First-principles data

1. hydrogen-free a-SiOC containing 9 at.% carbon (Si₄₂C₁₀O₆₄ cell), reaction Si-C + H2S → Si-SH + H-C of one molecule with one Si-C bond, avg. over 3 typical bond sites: PBE0-D3(BJ) on r²SCAN+rVV10 geometries (remark: the same calculation in r2SCAN+rVV10 missed its lab check on reaction energies; the glass is a bond-switching model; many such bonds gave no path) product-state energy with the free molecule plus empty glass as the zero of energy (negative = more stable) 1.03 eV
2. amorphous indium gallium oxide with an atomic In:Ga ratio of 1:1, In atom (bonded to 5 O; to 6 O without the defect; 2.25 Å from the defect) at an O vacancy (charge 0; the missing O was bonded to 2 In and 1 Ga; nearest metals Ga at 1.6 Å, In at 2.0 Å, In at 2.3 Å, In at 3.6 Å and In at 3.7 Å): r²SCAN (remark: not checked against measurements; a learned potential made the glass; with the core hole its sign may differ) initial-state In 1s core-level shift (CLS) from the mean In binding energy in the defect-free film 0.66 eV, initial-state indium 1s core-electron binding energy minus that of the same atom without the defect 0.51 eV
3. amorphous 3:2:1 indium-gallium-zinc oxide, O atom (bonded to 2 In and 1 Ga; 3.12 Å from the defect) at an O vacancy holding one H (charge +1; as H on metal; the missing O was bonded to 2 In, 1 Ga and 1 Zn; nearest metals Ga at 1.9 Å, Zn at 2.1 Å, In at 2.3 Å, In at 2.7 Å and In at 3.2 Å): r²SCAN (remark: such values missed their lab check; a learned potential made the glass) ¹⁷O quadrupole coupling constant (C_Q) 4.41 MHz, quadrupolar asymmetry parameter η_Q 0.78
4. H2 adsorbed on Si-terminated Mo3Si(110) precovered with 8.9 Cl per nm², 1.35 nm² cell: RPBE//rev-vdW-DF2 (remark: the same calculation in rev-vdW-DF2 missed its lab check on clean surfaces; it binds differently on the clean surface) shift in adsorption energy vs. the clean surface (positive if weaker) 0.17 eV
5. amorphous 1:2:1 indium-gallium-zinc oxide, Ga atom (bonded to 4 O; 3.68 Å from the defect) at an O vacancy (charge +2; the missing O was bonded to 1 In, 1 Ga and 1 Zn; nearest metals In at 2.1 Å, Zn at 2.3 Å, Ga at 2.6 Å, Ga at 3.7 Å and Ga at 3.9 Å): LAK on r²SCAN geometries (remark: such values missed their lab check; a learned potential made the glass) ⁷¹Ga quadrupolar coupling constant C_Q 16.1 MHz
6. aqueous In(OH)₂(H₂O)-PH₂ + HF reaction (In–P cleavage, InP cluster model), 1 explicit waters added, 1 mol/L etchant, incoming group attaches to the metal first: DLPNO-CCSD(T)/CBS//B3LYP-D4 plus ωB97M-V/SMD solvation (remark: this method missed its lab check; includes the metal's uptake of water; the metal may hold too few waters) Gibbs free energy of the product complex relative to the separated reactants at 25 °C 7.2 kJ/mol
7. surface-bound Al(N(CH₃)₂)2(acac) on RuAl(110) terminated by both aluminum and ruthenium atoms, acac: acetylacetonate: rev-vdW-DF2 (remark: this method missed its lab check) adsorption energy E_ads (negative = bound) -2.96 eV, formation energy referenced to solid Al and gas-phase CH₄, H₂O, NH₃ and H₂ 3.84 eV
8. one Au adatom at the A step of Ru(0001), the step with a square microfacet: GGA-PBEsol closest Ru contact distance at the base of the step 2.69 Å, Bader atomic charge at the step foot -0.34 e, Hirshfeld local magnetic moment magnitude at the bottom of the step 0.00 μB
9. HF-modified H-Si(111) (originally one H on each top Si, 3.5 HF/nm² added), recoil ejection of SiH2F from the surface, 4.737 eV of recoil energy imparted along the outward normal to the entire SiH₂F moiety, attached via 1 Si–Si bond with its Si lying 0.64 Å beneath the topmost atom, 1.15 nm² simulation cell, 0 K, single run: r²SCAN molecular dynamics magnetisation integrated within the SiH₂F group's atomic spheres at t = 13.3 fs 0.00 μB, magnetisation integrated within the SiH₂F group's atomic spheres at t = 26.8 fs 0.00 μB, magnetisation integrated within the SiH₂F group's atomic spheres at t = 41.8 fs 0.00 μB, magnetisation integrated within the SiH₂F group's atomic spheres at t = 61.3 fs 0.00 μB, magnetisation integrated within the SiH₂F group's atomic spheres at t = 91.3 fs 0.24 μB, magnetisation integrated within the SiH₂F group's atomic spheres at t = 139.3 fs 0.38 μB
10. SF₆ adsorption on GaN(0001) covered by NH₂ on 0.75 and NH₃ on 0.25 of the top Ga atoms, 0.95 intact molecules per nm²: r²SCAN+rVV10 (remark: not checked against measurements; the slab has an unscreened polarization field) adsorption energy (negative if bound) -0.25 eV
11. bare C54-TiSi2(001), Mo atom (bonded to 6 C) of intact adsorbed Mo(CO)6, coverage 0.64 per nm²: PBEsol ΔSCF on r²SCAN+rVV10 geometries (remark: its lab check passed, but had no case like this; the thin slab distorts; the surface is metastable, as it has a lower form; its calibration, in a metal, may not carry over; at best metastable, as a reacted form is lower; less sure for a transition metal in a compound) binding energy of the Mo 3d5/2 photoemission line (zero at the Fermi level, calibrated using one measured line) 227.94 eV
12. amorphous gallium zinc oxide with an atomic Ga:Zn ratio of 1:1, Zn atom (bonded to 4 O; 3.96 Å from the defect) (the higher in coupling of 2 such) at an O vacancy holding one H (charge +1; as H on metal; the missing O was bonded to 3 Ga; nearest metals Ga at 1.9 Å, Ga at 2.4 Å, Ga at 2.8 Å, Zn at 2.9 Å and Zn at 3.4 Å): r²SCAN (remark: such values missed their lab check; a learned potential made the glass; the sign means little, as η is near 1) QCC C_Q for Zn-67 -13.0 MHz, quadrupolar asymmetry parameter η_Q 0.91
13. InP(110) surface carrying 4.1 adsorbed oxygen atoms per nm², with no adsorbates beforehand, reaction 1/2 O2(g) → O(surface), 1.47 nm² surface cell: RPBE//r²SCAN+rVV10 (remark: r2SCAN+rVV10 missed its lab check on metals; a rebuilt layer, which a real surface needn't reach) ΔE_r averaged over coverage from 0 to this value -2.58 eV, incremental reaction energy, averaged from 2.0 per nm² up to this coverage -2.69 eV
14. Au adatom on free-standing monolayer TiS₃: dielectric-dependent range-separated hybrid r²SCAN (remark: depends on the cell's size; the same atoms are lower as another defect; such values missed their lab check) ε(0/+1) − E_v 0.77 eV, E_c − ε(0/+1) 0.73 eV, (+1/0) charge transition level relative to the vacuum level -5.25 eV
15. amorphous 2:3:1 indium-gallium-zinc oxide, In atom (neighbours O at 2.01, 2.05, 2.05 and 2.14 Å; nearest metal Ga at 3.25 Å; 2.36 Å from the defect) at an O vacancy (charge +2; the missing O was bonded to 3 In; nearest metals In at 2.2 Å, In at 2.4 Å, In at 2.7 Å, Ga at 2.8 Å and Zn at 3.3 Å): r²SCAN ΔSCF (remark: not checked against measurements; a learned potential made the glass; without the cell's charged background, about 0.2 eV higher per unit of positive charge) In 3d XPS binding energy shift vs. the mean over In atoms in the defect-free film 0.29 eV
16. surface formed when 18.8 O atoms per nm² are added to clean Ge(100) with p(2×2) dimer buckling, recoil ejection of GeO from the surface, recoil of 18.21 eV along the outward normal given to the entire GeO group with the ligands it shares with neighbours, 3 Ge–O and 1 O–Ge surface bonds, Ge 1.11 Å beneath the top atom, cell area 1.28 nm², 0 K, one trajectory: r²SCAN molecular dynamics potential energy change ΔV at 100.11 fs along the trajectory 12.61 eV, potential energy change ΔV at 134.23 fs along the trajectory 12.29 eV, potential energy change ΔV at 181.9 fs along the trajectory 13.10 eV
17. amorphous 5:1:6 indium-gallium-zinc oxide, O atom (of a hydroxyl; neighbours In at 2.24 Å (which has 6 O), In at 2.28 Å (6 O), In at 2.34 Å (6 O); H at 0.996 Å; 1.0 Å from the defect) at interstitial H (charge +1; as a hydroxyl; nearest metals Zn at 2.4 Å, In at 2.5 Å, In at 2.6 Å, In at 2.7 Å and In at 3.0 Å): r²SCAN (remark: such values missed their lab check; a learned potential made the glass; the structure isn't a minimum in HSE06) ¹⁷O quadrupole coupling constant (C_Q) -4.79 MHz, quadrupolar asymmetry parameter η_Q 0.05
18. corundum (Al₂O₃), Ga_{Al}–Y_{Al} pair, charge-state-specific ground-state geometry: HSE (remark: the supercell may bias an open shell's anisotropy; not checked against measurements) min eig(P_ij), elastic dipole tensor, q = +1, E_F − E_VBM = 0 (positive for expansion) 25.9 eV, P_2 (principal elastic dipole components ordered P_1 ≤ P_2 ≤ P_3, positive = expansive), q = +1, E_F = E_VBM 26.2 eV, most positive principal value of the elastic dipole tensor for charge state +1, Fermi level pinned at the VBM (positive for an expansive defect) 30.2 eV
19. amorphous In-Ga oxide (In:Ga = 3:1), In atom (bonded to 6 O; 2.49 Å from the defect) at interstitial H (charge +1; as a hydroxyl; nearest metals Ga at 2.5 Å, In at 2.5 Å, In at 2.6 Å, In at 2.6 Å and In at 3.1 Å): r²SCAN (remark: such values missed their lab check, which had only other elements; a learned potential made the glass) ¹¹⁵In quadrupolar coupling constant C_Q -264 MHz, quadrupolar asymmetry parameter η_Q 0.32
20. bilayer of PtSSe (S-Pt-Se from the bottom) on GaS sliding from AbbA BaC to AbbA CbA stacking, stacking listed bottom to top, anions in uppercase, layers strained to a common in-plane lattice constant: rev-vdW-DF2 (remark: not checked against measurements; sensitive to the choice of valence shells) interlayer binding energy (in AbbA CbA stacking) 18.31 meV/Å², sliding energy barrier out of the AbbA CbA stacking 26.13 meV per unit cell, sliding barrier per area (out of AbbA CbA stacking) 2.311 meV/Å², interlayer sliding barrier out of the AbbA BaC stacking 11.91 meV per unit cell, peak interlayer shear stress (out of AbbA CbA stacking) 546 MPa
21. aqueous reaction H2O2 + H16GeOSi9 (SMILES [OH][Ge]12[SiH2][SiH]3[SiH2][SiH]([SiH2][SiH]([SiH2]3)[SiH2]1)[SiH2]2) → H2O + H16GeO2Si9 (SMILES [OH][Ge]12[O][SiH2][SiH]3[SiH2][SiH]([SiH2][SiH]([SiH2]3)[SiH2]1)[SiH2]2), undissociated species, c = 1 mol/L, pure H2O as implicit solvent only: LC-ωPBE-D3(BJ)/SMD//B3LYP-D4 (remark: checked against only a few measurements) Δ_rG(25 °C) -414.2 kJ/mol
22. cubic Y2O3 (space group Ia-3), Si on Y's site next to a vacancy of Y, charge -1, spin 1/2, on the Y site with 6 O at a mean 2.28 Å and the Y site with 6 O at a mean 2.28 Å, about C1 symmetry, nucleus: O with 1 Si at 1.68 Å and 3 Y at 2.53 to 2.87 Å, 2.72 Å from the atom with the most spin: r²SCAN on HSE06 geometries (remark: this charge is never the stable one; in a test radical the isotropic part was over 25% off the all-electron value) isotropic hyperfine interaction with the oxygen-17 nucleus -15.1 MHz, axial component of the ¹⁷O hyperfine tensor, (A∥ − A_iso)/2 -12.2 MHz
23. amorphous 1:4:1 indium-gallium-zinc oxide, In atom (with a share of the trapped electrons; neighbours O at 2.08, 2.11, 2.26 and 2.34 Å; nearest metal Ga at 2.62 Å; 5.64 Å from the defect) at interstitial H (charge -1; as a hydroxyl; nearest metals Zn at 2.4 Å, Ga at 2.4 Å, Ga at 2.4 Å, Ga at 2.5 Å and Ga at 2.7 Å): HSE06 on r²SCAN geometries (remark: such values missed their lab check, which had only other elements; a learned potential made the glass; metals trap two of the electrons, and in HSE06 such forms are almost never as stable as charge +1; includes a lasting rearrangement of the glass) ¹¹⁵In quadrupolar coupling constant C_Q -340 MHz, quadrupolar asymmetry parameter η_Q 0.77
24. hydrolytic cleavage in water of the silicon–bromine bond on a halogen-etched silicon surface modeled as a Si(SiH₃)₃–Br cluster, alternative direct route with no adduct rather than the lowest route found, in neat water with 4 additional explicit waters: PBE0-D3(BJ)/SMD//B3LYP-D4 (remark: this method missed its lab check; rough, as a constrained structure stands in for a saddle) largest free energy barrier at 25 °C measured from the reactants or any preceding minimum 41.1 kJ/mol
25. aqueous conversion of [Zn(C3H4N2)2(OH)(H2O)2]⁺ (trigonal bipyramidal, singlet, ligand bound by 2 ring N, protonated at ring N ×2) to [Zn(C3H4N2)2(OH)(H2O)]⁺ (tetrahedral, singlet, ligand bound by 2 ring N, protonated at ring N ×2), balanced by liquid water; ligand, in any protonation state: pyrazole: r²SCAN-D4/SMD//B3LYP-D4 with no outer waters (remark: not checked against measurements) change in standard Gibbs free energy at 25 °C -4.3 kJ/mol
26. lone Sn ad-atom on Ni(100): RPBE (remark: the same calculation in r2SCAN+rVV10 missed its lab check on metal adatoms) adsorption energy relative to the free atom (negative = bound) -3.999 eV
27. a Si vacancy near the interface of HfO2/SiO2 on Si(110), 0.8 Å into the Si from interface 1, the upper (110) face of Si against SiO2, at a site bonded to 1 O + 3 Si: TASK (remark: one site in one model; includes a wider rearrangement of the stack; the same calculation in HSE06 missed its lab check) U_eff = E(q+1) + E(q−1) − 2E(q) at q = +1 -0.73 eV
28. CH₃CH(CH₃)NCCH₃* → CH₃C(CH₃)NCCH₃* + H* on the Al-terminated NiAl(100) surface: RPBE//rev-vdW-DF2 activation energy (E_a) relative to the adsorbed reactant state 0.97 eV
29. the aqueous cleavage of the Si-H bond of SiH(GeH3)(OH)-H (a cluster model of SiGe) by HF, 3 further explicit waters, etchant at 1 mol/L, associative path: ωB97M-V/C-PCM//B3LYP-D4 (remark: this method missed its lab check; the change with temperature is unreliable) log10 k (Eyring, per bond, k in s⁻¹, 80 °C, 1 M etchant) 0.6
30. initially clean Cu(111) with 1.5 S atoms added per nm², recoil ejection of CuS from the surface, kick along the outward normal to the group CuS as a whole with ligands that it shared with its neighbours, which has 9 Cu-Cu and 2 S-Cu bonds to the surface and whose Cu lies 1.60 Å below the highest atom, 0.66 nm² cell at 0 K: r²SCAN (remark: this method missed its lab check on differences between elements' cohesive energies) energy cost of removing a neutral CuS group with both fragment and surface held rigid 6.23 eV
31. CdMg₃Te₄ (space group P4̄3m), Clᵢ, ordered alloy: HSE (remark: a lower state may be missing; a further charge may be stable; the guest may have taken a host atom's site; this method missed its lab check) maximum stable charge state 1 e
32. Si-H bond cleavage of cluster Si(GeH₃)₃-H (SiGe model) by HF(aq) with H₃O⁺(aq), direct mechanism with no adduct intermediate, 3 additional explicit waters, preformed etchant complex at 1 mol/L: PBE0-D3(BJ)/SMD//B3LYP-D4 (remark: this method missed its lab check; the change with temperature is unreliable) log10(k_Eyring/s⁻¹) per bond at 80 °C with 1 mol/L pre-associated etchant -4.7